[r2SCAN molecular dynamics] initially bare α-Al2O3(0001), then modified (added HCl: 0.7 per nm²), recoil ejection of Cl from the surface, outermost Cl atom with 1 Cl-Al bond to the surface, 6.718 eV recoil along the outward surface normal, 1.37 nm² cell, 0 K, single trajectory: rise of the Cl (at 8.79 fs) = 0.52 Å, rise of the Cl (at 19.29 fs) = 1.06 Å, rise of the Cl (at 29.79 fs) = 1.54 Å, rise of the Cl (at 41.79 fs) = 2.03 Å, rise of the Cl (at 55.29 fs) = 2.51 Å
[r2SCAN molecular dynamics] clean Al(110) + 6.7 Cl/nm², recoil ejection of Cl from the surface, outermost Cl atom with 1 Cl-Al bond to the surface, 4.793 eV recoil along the outward surface normal, 0.90 nm² cell, 0 K, single trajectory: rise of the Cl (at 10.3 fs) = 0.51 Å, rise of the Cl (at 22.6 fs) = 1.04 Å, rise of the Cl (at 37.05 fs) = 1.57 Å, rise of the Cl (at 51.19 fs) = 2.02 Å, rise of the Cl (at 71.23 fs) = 2.55 Å, rise of the Cl (at 94.31 fs) = 3.07 Å